Computed values

| Crystal | Method | Closest atomic contact across the interface [Å] | Interface dipole potential [eV] |
|---|---|---|---|
| Cmcm Hf3AlN(001) on Pmc21 ScAlN2(100) [wurtzite (11-20)] | r²SCAN+rVV10 | 2.04 | -0.356 |
| Ni₃Si(100) [Pm-3m] grown on SrTiO₃(100) [Pm-3m] | r²SCAN+rVV10 | 1.92 | 0.807 |